First-principles data

crystal, case, method, remark, decadic logarithm of the barrier-crossing rate constant in s⁻¹ from the adsorbed state at 25 °C, decadic logarithm of the barrier-crossing rate constant in s⁻¹ from the adsorbed state at 250 °C, decadic logarithm of the barrier-crossing rate constant in s⁻¹ from the adsorbed state at 600 °C
SiO₂(101) surface in the α-cristobalite phase with a silanol number of 4.9 OH/nm² (single silanols), "etch step (*CH2)SiF(CH3)2 + HF(g) + H2O(g) → *CH3 + H2O(g) + SiF2(CH3)2(g) (HF breaking the last Si-C back bond, with H2O as the proton's relay), lateral cell size: 1.63 nm²", transition-state theory on rev-vdW-DF2//r2SCAN+rVV10, r2SCAN+rVV10 missed its lab check on barriers, -18.9, -5.6, 1.5